According to DD-RSH-CAM, interstitial Cl in ferroelectric LiTaO3 has a nearest-neighbour distance dNN of Cl (neighbour: O), charge +5 of 1.52 Å and a nearest-neighbour distance dNN of Cl (neighbour: Li), charge -1 of 2.11 Å.